Computed values

At the r²SCAN+rVV10 level, monoclinic C$_{2}$H$_{4}$K$_{2}$N$_{8}$O$_{2}$ (space group P2$_{1}$/c, #14) shows a per-atom electron population of the occupied N(2p) states of 3.4, an occupied N 2p band centre relative to the VBM of -3.58 eV, a per-atom electron population of the occupied H(1s) states of 0.4 and an occupied H 1s band centre relative to the VBM of -6.37 eV.